DFT results

With r2SCAN meta-GGA, we obtain for WGdH₈ [I4mm, tetragonal] an enthalpy of formation of -0.18 eV/atom.